Computed values

Cs4Mg2Cd2As3P (Fmm2)
functional: hybrid DFT (HSE06)
mean bond length at the As site for 4-fold coordination: 2.775 Å

Sr2Ru4Ge2AsP (Amm2)
functional: DFT (r2SCAN)
mean bond length at the As site for 4-fold coordination: 2.429 Å

Cd4As3P5 (P2)
functional: DFT (r2SCAN)
mean bond length at the As site for 4-fold coordination: 2.531 Å
mean bond length at the P site for 4-fold coordination: 2.454 Å

GaIn$_4$As$_3$N$_2$ (No. 44)
functional: DFT (r2SCAN)
mean bond length at the As site for 4-fold coordination: 2.589 Å

ordered RaBe$_2$As$_{0.5}$P$_{1.5}$ (No. 38)
functional: hybrid DFT (HSE06)
mean bond length at the As site for 4-fold coordination: 2.337 Å

In$_3$GaAs$_2$NSb (No. 8)
functional: DFT (r2SCAN)
mean bond length at the As site for 4-fold coordination: 2.634 Å
mean bond length at the N site for 4-fold coordination: 2.226 Å

zircon-type YAsO4 (I41/amd)
functional: DFT (r2SCAN)
remark: doubtful: two programs disagree under PBEsol
mean bond length at the As site for 4-fold coordination: 1.695 Å

ZnSiPAs (No. 9)
functional: DFT (r2SCAN)
mean bond length at the As site for 4-fold coordination: 2.403 Å